First-principles data

- Al1 P1 Sb2 Sr3 (space group Cmce), zinc atom occupying an aluminum lattice site: r2SCAN+rVV10, against HSE06's band edges Zn's acceptor level above the valence-band top 0.24 eV, defect's deepest level, from the nearer band edge 0.24 eV